{"formula": "an NbOI2-type monolayer of NbOI2", "case": "at +4% strain along the metal-oxygen chain axis with the other axis held, uniform polarization reversal at fixed lattice", "xc": "r2SCAN+rVV10", "remark": "not checked against measurements", "polarization reversal barrier [meV per 8-atom cell]": 176.76}